| formula | symmetry | system | method | remark | result |
|---|---|---|---|---|---|
| trigonal LiScNiF<sub>6</sub> | P321 | - | PBE+U | - | net magnetization 0.22 Bohr magnetons per atom |
| K2ZnF2Cl2 | I4/mmm | - | PET-MAD-S 1.6 (machine-learned potential) | - | minimum optical phonon frequency ω<sub>min</sub> at the Γ point (imaginary modes negative) -54.97 1/cm |
| L12-ordered NiPd<sub>3</sub> | - | on the lattice of Al3Ni | SevenNet-0 (machine-learned potential) | - | compression modulus 205 GPa |
| Si2GeN4 | P21/m | +2.4% shear strain between [100] and [010] | WC | doubtful | conduction-band effective mass 0.50 m_e |